Calculated properties

[DFT-LDA] Cu1 Ti1 [P-6m2]: DOS near EF (about ±0.2 eV) = 1.075 states/eV per atom, Fermi velocity averaged over the Fermi surface = 2.914 10⁵ m/s
[DFT (PBEsol)] nickel disilicide(111) surface [Fm-3m], 9.3 Å slab: DOS near EF (about ±0.2 eV) = 0.322 states/eV per atom
[rev-vdW-DF2] B2 NiMn(110) surface, 10.3 Å slab: DOS near EF (about ±0.2 eV) = 0.612 states/eV per atom, degree of spin polarisation around EF = -32.60 %, largest local spin magnetic moment μ_spin = 3.692 Bohr magnetons
[optB88-vdW] N6 Nb1 Ti5(100) surface [C2/m], 9.0 Å slab: DOS near EF (about ±0.2 eV) = 0.446 states/eV per atom